We ran r²SCAN on Ga1 In2 Pt5 in #55 and found that its mean distance from In to its 12 nearest neighbours is 2.876 Å.
We ran r²SCAN on Ag8 Ga1 In2 in #12 and found that its mean distance from In to its 12 nearest neighbours is 2.972 Å and its mean distance from Ga to its 12 nearest neighbours is 2.900 Å.